Simulation summary

Ti3ZnN2 (P63/mmc) was studied in DFT-PBEsol, where its ΔEf equals -1.39 eV/atom.
rhombohedral MnFe (R-3m, rhombohedral) was studied in RPA@PBEsol (remark: doubtful: it includes the strain energy of another functional's geometry), where its ΔEf equals 0.17 eV/atom.
orthorhombic Ag2GeSSe2 (Cmc21, orthorhombic) was studied in PBEsol+D3(BJ) (remark: doubtful: it includes the strain energy of another functional's geometry), where its ΔEf equals -0.10 eV/atom.
orthorhombic Nb2WCo4Ni (Pmmm, orthorhombic) was studied in PET-OMat-S (machine-learned potential), where its ΔEf equals -0.05 eV/atom.
Within HSE06+D3(BJ), trigonal Pt5SSe8Te (P3m1, trigonal) (remark: doubtful: it includes the strain energy of another functional's geometry) is found to have a ΔEf of -0.44 eV/atom.
Within SevenNet-0 (machine-learned potential), orthorhombic La4In5Te13 (Pbam, orthorhombic) is found to have a ΔEf of -0.90 eV/atom.
orthorhombic Fe5In2Si (Fmmm, orthorhombic) was studied in DFT-HSE06 (remark: not the ground state; doubtful: it includes the strain energy of another functional's geometry), where its ΔEf equals 0.36 eV/atom.
tetragonal NiIn5 (P4/mmm, tetragonal) was studied in DFT (LDA) (remark: doubtful: it includes the strain energy of another functional's geometry), where its ΔEf equals 0.01 eV/atom.
tetragonal NbPdNO (P4/nmm, tetragonal) was studied in DFT-HSE06, where its ΔEf equals -0.36 eV/atom.
Within OFR2, monoclinic AgPd3Au2Sn8 (Pm, monoclinic) (remark: doubtful: it includes the strain energy of another functional's geometry) is found to have a ΔEf of -0.27 eV/atom.
Within DFT-r2SCAN, trigonal Na2TcF6 (P-3m1, trigonal) is found to have a ΔEf of -2.51 eV/atom.
Y4SeO2 (R-3m) was studied in MACE-MPA-0 (machine-learned potential), where its ΔEf equals -2.11 eV/atom.